| Crystal | Space group | Theory | Remark | Formation energy [eV per atom] |
|---|---|---|---|---|
| CdHg2Zn3Se6 | Pmm2 | r²SCAN | - | -0.6 |
| BaNi | P63/mmc | GGA-PBEsol | - | 0.0 |
| NbWIrO9 | P3m1 | vdW-DF2 | doubtful: it includes the strain energy of another functional's geometry | -1.9 |
| Ba2Sn3PbO6 | P1 | LDA | doubtful: it includes the strain energy of another functional's geometry | -2.0 |
| Ag2Zn3 | R-3m | HSE | - | 0.0 |
| NaLiZnGeSe4 | Pc | PET-MAD-S 1.6 (machine-learned potential) | - | -0.9 |
| Pd2InAl | Fm-3m | r²SCAN | - | -0.7 |
| Ta3Sc2Zn | P4/mmm | vdW-DF3-opt2 | - | 0.1 |
| ZrGe2O6 | Cm | OFR2 | - | -2.3 |
| Ga5N3As2 | R3m | HSE | - | -0.1 |
| Zn2CuAl | Cmmm | GGA-PBEsol | - | 0.0 |
| V3Mn6AlGa2 | Immm | LDA | doubtful: it includes the strain energy of another functional's geometry | 0.0 |
| In2GaBAs4 | Pmm2 | HSE | doubtful: it includes the strain energy of another functional's geometry | -0.1 |
| Hf3NbCN3 | Pmm2 | PET-OMAD-S (machine-learned potential) | - | -1.6 |
| Sc2O2Se | P-3m1 | MACE-MPA-0 (machine-learned potential) | - | -3.0 |
| Y2AlC | R-3m | r2SCAN+SOC | - | -0.4 |
| MoRuNiAl | F-43m | GGA-PBEsol | - | -0.2 |
| LaRhH6 | R-3m | rSCAN | doubtful: it includes the strain energy of another functional's geometry | -0.5 |
| Hg5S4Se | R3m | GGA-PBEsol | - | -0.2 |
| ordered Ga0.5Al0.5BN2 | Pm | RPA@r2SCAN | - | -0.9 |
| Ir2PtZn4 | Cmmm | GGA-PBEsol | - | -0.2 |
| LuScAsTe | R3m | PET-OMat-S (machine-learned potential) | - | -1.3 |
| Rb3K3OS2 | Fmm2 | HSE | - | -1.0 |
| MgCa2F6 | P-31m | rMS-RPBEl | - | -3.5 |
| Ga7P4As3 | R3m | r2SCAN+SOC | doubtful: it includes the strain energy of another functional's geometry | -0.5 |
| Ta4Ti2C3 | P3m1 | r2SCAN-L | doubtful: it includes the strain energy of another functional's geometry | -0.7 |
| Pb2NbO4 | I4/mmm | SCAN+rVV10 | - | -1.9 |
| CaMnCl6 | C2 | rVV10 | - | -1.6 |
| In2N | R-3m | LDA | doubtful: it includes the strain energy of another functional's geometry | 0.1 |
| ordered SnSe0.2Te0.8 | R-3m | optB86b-vdW | doubtful: it includes the strain energy of another functional's geometry | -0.3 |
| Ba2CuZnGa2 | P-6m2 | HSE | doubtful: it includes the strain energy of another functional's geometry | -0.2 |
| Ti2AgCuAl2 | P-6m2 | TM | - | -0.2 |